First-principles data

| Formula | Symmetry | Method | Calculated minimum vertical gap between the valence and conduction bands [eV] | Calculated Eg (with SOC) [eV] |
|---|---|---|---|---|
| Ga2O5Zn2 | R3m | HSE06 | 2.98 | 2.97 |